Simulation summary

CoVAsO6 [P42nm, #102] by DFT-PBE => shear elastic modulus 121 GPa, Young's modulus E 306 GPa